Within DFT (r2SCAN), InAl2Sb3(100) surface (space group I-4m2) (slab thickness = 4.4 Å) is found to have a mean distance to the nearest neighbour of 2.654 Å, a distance between the film's outermost nuclei of 3.326 Å and a shortest distance between two atoms of 2.614 Å.
TaNbN2(11-20) surface (space group P-6m2) (slab thickness = 7.4 Å) was studied in DFT (PBEsol), where its mean distance to the nearest neighbour equals 2.090 Å, its distance between the film's outermost nuclei equals 5.866 Å and its shortest distance between two atoms equals 1.998 Å.